| formula | symmetry | functional | ΔHf [eV per atom] |
|---|---|---|---|
| LiTi2N3 | Cmcm, No. 63 | r2SCAN meta-GGA | -1.57 |
| Ca4Cu2Fe2O9 | Pmc21, No. 26 | r2SCAN+U | -2.24 |
| boron trifluoride (BF3) | P63/m, No. 176 | r2SCAN+rVV10 | -3.01 |
| SrLa2MnO6 | P21/m, No. 11 | r2SCAN+U | -3.12 |